diffusion of the pair of substitutional Cu and a vacancy on Ta sites along the (10-12) twin boundary in WC-type TaN by RPBE (remark: not checked against measurements; the defect probably lies lower away from the boundary; not relaxed in its magnetic state) -> segregation energy from the same defect in bulk TaN (negative if bound) -1.24 eV